Calculated properties

With r2SCAN+rVV10, we obtain for trigonal NiCoMnMo4B7N7SeS7Br3Cl3 [P-3] a ρ_calc of 3.97 g/cm³, a formation energy with respect to competing phases of 27 meV per atom and a cohesive energy per atom of 5.36 eV/atom.
Calculations on LaFeSi [P-6m2] with r²SCAN yield a ρ_calc of 5.54 g/cm³, a formation energy with respect to competing phases of 175 meV per atom, a cohesive energy per atom of 4.79 eV/atom and a total DOS at the Fermi energy of 0.55 per eV per atom.
Calculations on trigonal NiGa2ZrN4 [P3m1] with r²SCAN yield a ρ_calc of 6.47 g/cm³, a formation energy with respect to competing phases of 71 meV per atom, a cohesive energy per atom of 5.18 eV/atom and a total DOS at the Fermi energy of 0.06 per eV per atom.
With r²SCAN, we obtain for cubic Mn3RhB [Pm-3m] a ρ_calc of 7.26 g/cm³, a formation energy with respect to competing phases of 407 meV per atom, a cohesive energy per atom of 4.28 eV/atom and a total DOS at the Fermi energy of 0.68 per eV per atom.
Calculations on monoclinic LaSc2Ge3 [Cm] with r²SCAN yield a ρ_calc of 5.64 g/cm³, a formation energy with respect to competing phases of 87 meV per atom, a cohesive energy per atom of 4.77 eV/atom and a total DOS at the Fermi energy of 0.47 per eV per atom.
With r²SCAN, we obtain for rhombohedral Co4CuC4 [R3m] a ρ_calc of 6.11 g/cm³, a formation energy with respect to competing phases of 82 meV per atom, a cohesive energy per atom of 5.84 eV/atom and a total DOS at the Fermi energy of 0.29 per eV per atom.
Calculations on hexagonal AlTi2N3 [P63/mmc] with r²SCAN yield a ρ_calc of 4.94 g/cm³, a formation energy with respect to competing phases of 212 meV per atom, a cohesive energy per atom of 6.18 eV/atom and a total DOS at the Fermi energy of 0.23 per eV per atom.
Calculations on hexagonal YAl(BO3)2 [P63/m] with r²SCAN yield a ρ_calc of 3.97 g/cm³, a formation energy with respect to competing phases of 27 meV per atom and a cohesive energy per atom of 6.87 eV/atom.
With r2SCAN+rVV10, we obtain for tetragonal cobalt arsenide (CoAs) [P4/nmm] a ρ_calc of 6.33 g/cm³, a cohesive energy per atom of 4.03 eV/atom and a total DOS at the Fermi energy of 0.349 per eV per atom. When CoAs (orthorhombic, Pnma) is measured, the density is 8.22 g/cm³ (298 K).
Calculations on tetragonal Mn5Ir2Ga [P-4m2] with r²SCAN yield a ρ_calc of 10.80 g/cm³, a formation energy with respect to competing phases of 0 meV per atom, a cohesive energy per atom of 4.57 eV/atom and a total DOS at the Fermi energy of 0.29 per eV per atom.
With r²SCAN, we obtain for rhombohedral YMgScZrO6 [R3] a ρ_calc of 4.70 g/cm³ and a cohesive energy per atom of 6.85 eV/atom.
With r²SCAN, we obtain for orthorhombic TiCu3Au2 [Pmm2] a ρ_calc of 11.97 g/cm³, a formation energy with respect to competing phases of 104 meV per atom, a cohesive energy per atom of 4.01 eV/atom and a total DOS at the Fermi energy of 0.47 per eV per atom.
With r2SCAN+rVV10, we obtain for triclinic BiSeO2 [P-1] a ρ_calc of 7.36 g/cm³, a formation energy with respect to competing phases of 28 meV per atom and a cohesive energy per atom of 3.78 eV/atom.
With r²SCAN, we obtain for monoclinic CaRuSiSe5 [Pc] a ρ_calc of 4.73 g/cm³, a formation energy with respect to competing phases of 56 meV per atom and a cohesive energy per atom of 4.13 eV/atom.
With r²SCAN, we obtain for cubic Co6NiGe [Fm-3m] a ρ_calc of 9.06 g/cm³, a formation energy with respect to competing phases of 117 meV per atom, a cohesive energy per atom of 4.56 eV/atom and a total DOS at the Fermi energy of 1.05 per eV per atom.
Calculations on hexagonal Lu2ZnO4 [P63/mmc] with r²SCAN yield a ρ_calc of 8.55 g/cm³, a formation energy with respect to competing phases of 247 meV per atom and a cohesive energy per atom of 6.05 eV/atom.